DFT results

With TASK, we obtain for O interstitial (O_i) near the interface, o-HfO<sub>2</sub>(100) on a-SiO<sub>2</sub> (1.3 Å into the amorphous SiO2 from interface 1, bonded to 1 O + 1 Si at charge 0, bonded to 1 Hf + 1 Si at charge -2) (remark: one site in one model; a metastable level in HSE06; the same calculation in HSE06 missed its lab check) an E<sub>t</sub> − E<sub>V</sub> (0/-1, o-HfO<sub>2</sub>) of 1.73 eV and an E<sub>t</sub> − E<sub>V</sub> (-1/-2, o-HfO<sub>2</sub>) of 0.60 eV.